Simulation summary

Compound	Space group	System	Functional	Remark	Result
Pt	Fm-3m	step along [011] on the (100) surface, unreconstructed, one layer high	RPBE on rescaled PBEsol geometries	the same calculation in r2SCAN+rVV10 missed its lab check; not converged with the slab's thickness or the k-mesh; the unreconstructed terrace may be unstable against steps	line energy of an isolated step (extrapolated from terraces 4.2 to 15.2 Å wide) -10.4 meV/Å
WSi2	-	surface step with line direction [3-31] on the (110) plane, C11b structure, unreconstructed, monolayer-high step	r²SCAN+rVV10 on rescaled PBEsol geometries	this method missed its lab check	line energy of an isolated step (extrapolated from terraces 3.4 to 10.2 Å wide) 128.7 meV/Å